Computed values

| crystal | symmetry | system | method | remark | result |
|---|---|---|---|---|---|
| α-Al2O3 | - | H interstitial adjacent to C on the O site, net spin 0 μB at charge +1 and 1 μB at charge 0 | r2SCAN + one-dimensional multiphonon theory with HSE06 coupling | a lower electronic state was found; one vibration describes it poorly; depends on where the coupling is taken; such values missed their lab check badly, and real capture can be far faster | direct multiphonon capture cross-section at 300 K (hole capture at charge 0) 5.6e-15 cm² |
| rutile SnO2 | - | Ag on the Sn site, net spin 0 μB at charge +1 and 1 μB at charge 0 | HISS + one-dimensional multiphonon theory with HSE06 coupling | a lower electronic state was found; from an extrapolated curve; other routes probably dominate; such values missed their lab check badly, and real capture can be far faster | direct multiphonon capture cross-section at 300 K (electron capture at charge +1) 1.3e-22 cm² |
| m-HfO2 | - | Si on the Hf site adjacent to Si on the Hf site, net spin 1 μB at charge +1 and 0 μB at charge 0 | HISS + one-dimensional multiphonon theory with HSE06 coupling | the host also self-traps holes; from an extrapolated curve; such values missed their lab check badly, and real capture can be far faster | direct multiphonon capture cross-section at 300 K (hole capture at charge 0) 2.1e-15 cm² |
| monoclinic ZrO2 | P2_1/c | Zr self-interstitial, net spin 0 μB at charge +2 and 1 μB at charge +1 | HSE06 + one-dimensional multiphonon theory | a lower electronic state was found; near or past the s-wave limit, so it only shows fast capture; such values missed their lab check badly, and real capture can be far faster | direct multiphonon capture cross-section at 300 K (electron capture at charge +2) 5.9e-14 cm²; direct multiphonon capture cross-section at 150 K (electron capture at charge +2) 7.4e-14 cm²; direct multiphonon capture cross-section at 450 K (electron capture at charge +2) 6.2e-14 cm²; direct multiphonon capture coefficient at 300 K (electron capture at charge +2) 3.9e-07 cm³/s; activation energy of the capture cross-section near 300 K (electron capture at charge +2) 0.00 eV |
| 4H-SiC | P6_3mc | C vacancy adjacent to a Si-on-C antisite defect, on the hexagonal site of C and the quasi-cubic site of C, net spin 0 μB at charge 0 and 1 μB at charge -1 | DD-r2SCAN + one-dimensional multiphonon theory with HSE06 coupling | from an extrapolated curve; such values missed their lab check badly, and real capture can be far faster | direct multiphonon capture cross-section at 300 K (electron capture at charge 0) 4.2e-16 cm² |
| GaN | - | Mg on the Ga site adjacent to Li on the Ga site, net spin 1 μB at charge 0 and 2 μB at charge -1, in a metastable form at charge -1 | HSE06 + one-dimensional multiphonon theory | from an extrapolated curve; other routes probably dominate; such values missed their lab check badly, and real capture can be far faster | direct multiphonon capture cross-section at 300 K (hole capture at charge -1) 6.9e-23 cm²; direct multiphonon capture cross-section at 150 K (hole capture at charge -1) 3.3e-24 cm²; direct multiphonon capture cross-section at 450 K (hole capture at charge -1) 1.3e-21 cm²; direct multiphonon capture coefficient at 300 K (hole capture at charge -1) 6.9e-16 cm³/s; activation energy of the capture cross-section near 300 K (hole capture at charge -1) 0.16 eV |
| Si | - | O interstitial adjacent to a N interstitial, net spin 0 μB at charge +1 and 1 μB at charge 0 | DD-r2SCAN + one-dimensional multiphonon theory with HSE06 coupling | one charge is never the lowest (negative U); one vibration describes it poorly; the carrier changes its orbital on the way; from an extrapolated curve; other routes probably dominate; such values missed their lab check badly, and real capture can be far faster | direct multiphonon capture cross-section at 300 K (electron capture at charge +1) 7.2e-15 cm² |
| ZnO | - | Pb on the Zn site, net spin 1 μB at charge +1 and 0 μB at charge 0 | HISS + one-dimensional multiphonon theory with HSE06 coupling | near or past the s-wave limit, so it only shows fast capture; such values missed their lab check badly, and real capture can be far faster | direct multiphonon capture cross-section at 300 K (electron capture at charge +1) 8.2e-14 cm² |
| InGaZnO4 | P2/m | W on In's site next to interstitial O, with its cations ordered, on the In site with 6 O neighbours at a mean 2.19 Å, net spin 0 μB at charge +1 and 1 μB at charge 0, in a metastable form at charge +1 | HSE06 + one-dimensional multiphonon theory | other routes probably dominate; such values missed their lab check badly, and real capture can be far faster | direct multiphonon capture cross-section at 300 K (electron capture at charge +1) 8.4e-16 cm²; direct multiphonon capture cross-section at 150 K (electron capture at charge +1) 1.6e-16 cm²; direct multiphonon capture cross-section at 450 K (electron capture at charge +1) 1.8e-15 cm²; direct multiphonon capture coefficient at 300 K (electron capture at charge +1) 2e-08 cm³/s; activation energy of the capture cross-section near 300 K (electron capture at charge +1) 0.06 eV |
| zinc-blende GaAs | F-43m | Rh on Ga's site, net spin 2 μB at charge 0 and 3 μB at charge -1 | DD-r2SCAN + one-dimensional multiphonon theory with HSE06 coupling | the spin is unsure; the carrier changes its orbital on the way; from an extrapolated curve; other routes probably dominate; such values missed their lab check badly, and real capture can be far faster | direct multiphonon capture cross-section at 300 K (hole capture at charge -1) 5.2e-21 cm² |
| ordered Hf0.5Zr0.5O2 | Pc | zirconium–oxygen divacancy, on the O site with 2 Hf + 1 Zr neighbours at a mean 2.11 Å, net spin 0 μB at charge +2 and 1 μB at charge +1, in a metastable form at charge +2 | HISS + one-dimensional multiphonon theory with HSE06 coupling | a lower electronic state was found; one vibration describes it poorly; the host also self-traps holes; such values missed their lab check badly, and real capture can be far faster | direct multiphonon capture cross-section at 300 K (hole capture at charge +1) 2.4e-23 cm² |